Calculated properties

Formula, Symmetry, Method, Remark, Highest optical phonon frequency at Γ [cm-1]
Mg2CdZnSe4, "C2/m, no. 12", PBEsol, without LO-TO splitting, 259